Calculated properties

HISS gives a regular C-C bond with added H and OH near the interface of SiO2 on the polar faces of 4H-SiC (model 4) (1.1 Å into the 4H-SiC from interface 1, the Si face, (0001), of 4H-SiC against SiO2) (remark: one site in one model; shallow levels aren't counted; a lower structure may be missing; the passivant doesn't stay bonded at the defect; the defect moves or rebonds away from this site; a nearby site is lower; a lower state of another sort isn't counted; its depth differs with its charge) a thermodynamically stable charge state with E_F at the 4H-SiC valence band maximum of 2 e and an equilibrium charge state at E_F = E_C in 4H-SiC of -2 e.